First-principles data

When SrCu [Cmcm] (wavelength: 555, thickness: 10) is calculated with PBEsol, from the optical spectrum, the conduction-electron plasma energy is 4.34 eV.